{"compound": "orthorhombic Hg2Zn3S5(010) slab", "space_group": "Imm2", "system": "9.9 Å thick layer", "method": "DFT-HSE06", "computed VBM–CBM gap [eV]": 2.31}
{"compound": "orthorhombic Au2CuGa2", "space_group": "Fmm2", "method": "DFT (LDA)", "computed VBM–CBM gap [eV]": 0.00}
{"compound": "cubic Ir7Al", "space_group": "Fm-3m", "system": "Al-site Zn (ZnAl), 1 in every 4 substituted", "method": "mBEEF", "remark": "doubtful: it includes the strain energy of another functional's geometry", "substitution energy E_sub [eV]": 1.91}
{"compound": "tetragonal Mn2CoGe", "space_group": "P4/mmm", "system": "neutral Co-site vacancy (VCo), 32-atom simulation cell, with respect to the elemental phases", "method": "PET-OMat-S (machine-learned potential)", "defect formation enthalpy ΔH_f [eV]": 1.34}